First-principles data

Calculations on the (110) surface of Ta8Nb in I4/mmm (13.9 Å film) with mBEEF yield a work function φ of 4.75 eV.
Calculations on a (100) slab of SrB2C2 (film thickness ca. 8 Å, Miller indices {110} in the underlying tetragonal lattice, Ga substitution at the outermost B positions) with HSE06 yield a computed Eg of 0.00 eV.